Computed values

crystal & symmetry & method & remark & energy difference ΔE with respect to the R3̄m phase [meV atom⁻¹] \\
\hline
ZrTe2 & P63/mmc & vdW-DF3-opt1 & doubtful: it includes the strain energy of another functional's geometry & 94.62 \\
SnSb3 & I4/mmm & WC & doubtful: it includes the strain energy of another functional's geometry & 6.91 \\
CsVCl₆ & #12 & r2SCAN+SOC & - & 0.82 \\
TiSe₂ & #194 & RPA@r2SCAN & - & 118.8 \\